InSbTe3 in P2/m
functional: r²SCAN+D4
remark: doubtful: it includes the strain energy of another functional's geometry
formation energy referenced to the R-3m phases of In2Te3 and Sb2Te3: -3.288 meV per atom